Hg2OsF8 (P-1) by r2SCAN => net magnetization 0.00 μB/atom
C₉H₁₁N₃O₃S₂ (P-1, no. 2) by r²SCAN+rVV10 shifted to the HSE06 gap => direct optical absorption onset E_onset at 1 μm⁻¹ 4.21 eV, calculated absorption threshold measured from the band-gap energy 0.07 eV, direct optical absorption onset E_onset at 10 μm⁻¹ 4.23 eV, absorption coefficient at 589 nm from direct transitions 0.00 per μm, photovoltaic efficiency limit of a 0.5 μm film from direct optical transitions 0.0 %
ZrTi₂Sb₃ (Pmc2₁, no. 26) by r2SCAN => elastic constant C44 42.2 GPa, elastic constant C55 83.8 GPa, elastic constant C66 52.1 GPa
hcp Cs by r2SCAN => E_form 0.00 eV/atom
Ni₁₂AlB₅ (Immm, no. 71) by r2SCAN => C_abs/V of a small sphere in water (400–700 nm) 19 μm²/μm³, C_abs/V of a small sphere in water (700–1350 nm) 4.6 μm²/μm³
AgCd2AlSe4 (I-42m) by r²SCAN+rVV10 => B/G ratio 3.65, longitudinal elastic wave velocity (vl) 3.84 km s⁻¹, shear sound velocity 1.72 km s⁻¹, average speed of sound 1.94 km s⁻¹, Debye temperature (ΘD) 194 K, minimum phonon thermal conductivity 0.46 W/m·K
V₃WRu₂ (Cmmm, no. 65) by r2SCAN => average Bader charge of V 1.00 e, average Bader charge of W -0.66 e, average Bader charge of Ru -1.17 e
Sc₃Ir₄Zn (R-3m, no. 166) by r2SCAN => DOS(EF) 0.36 per eV per atom
Ba3Pt2Zn9 (Immm) by r2SCAN => average Bader charge of Ba 1.21 e, average Bader charge of Pt -1.25 e, average Bader charge of Zn -0.12 e
PdZr2S4 (Fd-3m) by HSE06 => calculated band gap Eg 0.00 eV
Pd13Cu2 (P-1) by r2SCAN => dNN(Pd–Cu) 2.68 Å, dNN(Pd–Pd) 2.69 Å
BeSe (P-3m1, no. 164) by HSE06 => calculated band gap Eg 3.79 eV; vs experimental value: BeSe (F-43m): band gap 4.2 eV
CaRh2TeO6 (R3) by r2SCAN => calculated band gap Eg 0.86 eV
La₅Pd₂Ga (I4/mcm, no. 140) by r2SCAN => worst-axis ρ0λ 52.5 ×10⁻¹⁶ Ω m²
PdCu₄Ag (Cmmm, no. 65) by r2SCAN => average Bader charge of Pd -0.33 e, average Bader charge of Cu 0.09 e, average Bader charge of Ag -0.04 e
C18H16BrNO2 (P-1) by r²SCAN+rVV10 => mean atomic volume 9.7 Å³/atom
Sr₂(CN₂)BrCl (Cm, no. 8) by r²SCAN + SOC => r2SCAN gap with SOC 4.68 eV
La₅CuAg₄ (P4/mmm, no. 123) by r2SCAN => spectral extent of optical hyperbolicity 0.00 eV, mean imaginary part of the interband dielectric function from 800 to 2500 nm 23
CuAu4Si (P4/mmm) by r2SCAN => Vzz(Cu) 0.43 ×10²¹ V/m², EFG asymmetry (Cu) 0.00, absolute value of the nuclear quadrupole coupling constant of copper 2.28 MHz, highest ν_NQR(Cu) 1.14 MHz, Vzz(Si) 0.28 ×10²¹ V/m², EFG asymmetry (Si) 0.00
TiPd₃Al (Cmcm, no. 63) by r2SCAN => lightness (L*) 75, a* value 3, b* value 1, C*ab 3
Ba₄Mn₃HfO₁₂ (R-3m, no. 166) by HSE06 => calculated band gap Eg 3.88 eV
Hf₂ZrIrAg₂Al₃ (Amm2, no. 38) by r2SCAN => N_5d(EF) of Hf in states/(eV·Hf atom) 1.05, N_4d(EF) of Zr in states/(eV·Zr atom) 1.04, N_5d(EF) of Ir in states/(eV·Ir atom) 0.37, N_4d(EF) of Ag in states/(eV·Ag atom) 0.11, N_3p(EF) of Al in states/(eV·Al atom) 0.38
Sc6AuP2Se3 (C2/m) by r2SCAN => free-carrier plasma energy without interband screening 2.55 eV, lowest bare plasma energy over all polarisations 1.99 eV, lowest plasmon excitation energy 16.69 eV, solar absorptance of an opaque sample 55 %, visible light transmittance of a 10 nm film 55 %, spectral extent of optical hyperbolicity 0.00 eV
AgHgCl (Pmn2₁, no. 31) by r²SCAN+rVV10 => mh* along a 0.16 m_e, hole effective mass along [001] 0.22 m_e, b-axis hole mass mh,b 0.70 m_e